Calculations on tetragonal RuRh2Pt (I4/mmm) with MACE-MPA-0 (machine-learned potential) yield a GH of 153.0 GPa, a Hill-averaged Young's modulus of 391.7 GPa, a C11 of 439.8 GPa, a C12 of 220.7 GPa, a C13 of 225.1 GPa and a C33 of 449.0 GPa.

Calculations on triclinic CaHfSe3 (P-1) with PET-MAD-S 1.6 (machine-learned potential) yield a lowest zone-center optical phonon frequency (negative if imaginary) of 38.50 cm⁻¹.

Calculations on orthorhombic LaNi4Si (Cmmm) with DFT-PBEsol yield a DOS near EF (about ±0.2 eV) of 0.619 states/eV per atom, an intraband plasma frequency ωp (isotropic average) of 3.964 eV and a ρ0λ averaged over transport directions of 11.37 10⁻¹⁶ Ω m².

Calculations on monoclinic Pb3Sn3Se2Te4 (C2/m) (+3% biaxial strain parallel to (010), zero out-of-plane strain) with DFT-PBEsol (remark: doubtful: differences from other cells or methods may come from unequal k-meshes, smearings or other settings; without LO-TO splitting) yield a maximum zone-center phonon frequency (no LO-TO splitting) of 120 cm⁻¹.

Calculations on Ba4AsI5 (C2/m) with PET-OMat-S (machine-learned potential) yield a bulk modulus K of 10 GPa.

Calculations on orthorhombic CaCu2GeS4 (I222) with evGW0@r²SCAN yield a calculated minimum vertical band gap of 2.277 eV.

With DFT-PBEsol, we obtain for tetragonal Pt2CoAl (P4/mmm) a V/N of 13.5 Å³/atom.

With rSCAN, we obtain for orthorhombic GaAlB2As4 (Amm2) an electron band mass of 0.24 m_0.